[DFT-PBEsol] tetragonal ZrTiC2 (space group P4/nmm, No. 129), 2 + 2 superlattice: heat of formation = -0.85 eV/atom
[revTPSS] orthorhombic In2AlAs3 (space group Imm2, No. 44), on the lattice of In2AlP3 (remark: doubtful): CBM effective mass = 0.08 mₑ